Computed values

SbAsTa2O8 (space group P1) was studied in LDA, where its harmonic mean of the directional hole effective masses equals 1.116 m₀. A sheet of trigonal Bi1 I1 Te1 (space group P3m1) (1L) was studied in LDA, where its harmonic mean of the directional hole effective masses equals 0.699 m₀. orthorhombic zinc indium selenide ZnIn2Se4 (space group Aem2) was studied in PW91 (remark: doubtful), where its harmonic mean of the directional hole effective masses equals 0.263 m₀. trigonal Al6 As3 N1 P2 (space group P31m) was studied in LDA, where its harmonic mean of the directional hole effective masses equals 0.323 m₀, its highest zone-center phonon frequency of the computed cell equals 605.1 cm^-1 and its mixing enthalpy with respect to P3m1 Al2PAs and P3m1 Al2NAs equals -40.12 meV/atom. Within PBEsol, orthorhombic N2 S1 Ti2 (space group Cmc21) (remark: doubtful) is found to have a harmonic mean of the directional hole effective masses of 1.516 m₀. Within PBE, Al4PAs3 (space group Pmm2) (remark: doubtful) is found to have a harmonic mean of the directional hole effective masses of 0.259 m₀. Within PBE, Sr2NF (space group R-3m) (remark: doubtful) is found to have a harmonic mean of the directional hole effective masses of 2.995 m₀. Within PBEsol, monoclinic lithium copper chloride Li3Cu2Cl5 (space group C2/m) is found to have a harmonic mean of the directional hole effective masses of 2.474 m₀. A sheet of tin oxide SnO was studied in r2SCAN (remark: doubtful: it relaxed to a cell whose proportions differ from the given one's by over 8%), where its harmonic mean of the directional hole effective masses equals 1.055 m₀. A sheet of PbSe was studied in r2SCAN, where its harmonic mean of the directional hole effective masses equals 0.145 m₀. triclinic B3 C6 N1 P2 (space group P1) was studied in PBE, where its harmonic mean of the directional hole effective masses equals 0.379 m₀. trigonal ordered GaTe0.5Se0.5 (space group P3m1) was studied in LDA (remark: doubtful: the gap is so narrow that the bands may be inverted), where its harmonic mean of the directional hole effective masses equals 0.163 m₀.